First-principles data

[r²SCAN] intermetallic HfAuAl (space group P-62m): V/N = 18.1 Å³/atom